According to MACE-MPA-0+D3(BJ) (machine-learned potential), MgCdZn3Te5 in R3m has an E_f of -0.45 eV/atom.
According to PBE+D3(BJ), TiNbS2Se2 in #187 (under an applied pressure of 1.5 GPa) has a mean atomic volume of 19.3 Å3/atom.
According to MACE-MPA-0 (machine-learned potential), MnFeNi in #44 (remark: without LO-TO splitting) has a highest Γ-point phonon frequency of 215 cm^-1.
At the GGA-PBE level, wurtzite CdTe in #186 shows a Debye temperature derived from elastic moduli of 157.3 K. Experiment gives CdTe (sphalerite, F-43m) a Debye temperature of 163 K (0 K).
According to GGA-PBEsol, a nanosheet of HfPtS2Te2 (uniaxial strain of +0.75% parallel to the shortest primitive vector) (remark: doubtful) has a density of states N(E) averaged over approximately EF ± 0.2 eV of 0.285 states/eV per atom.
At the GGA-PBEsol level, ZB GaAs (+4.5% shear deformation between [110] and [001]) shows an average nearest-neighbor distance ⟨dNN⟩ of 2.443 Å, a shortest center-to-vertex distance in the As coordination polyhedron of 2.443 Å and a largest As–ligand distance in the first coordination shell of 2.488 Å.
At the AM05 level, MoGeSi in #107 (remark: doubtful: the average over energy may be far from the value at the Fermi level itself, and can even change the other way) shows a density of states N(E) averaged over approximately EF ± 0.2 eV of 0.123 states/eV per atom.
According to GGA-PBEsol, BaPbTi2O6 in #25 (+3% shear deformation between [001] and [010]) has a ΔE vs. the undeformed cell of 2.929 meV per atom and a shear stress τ of 2.512 GPa.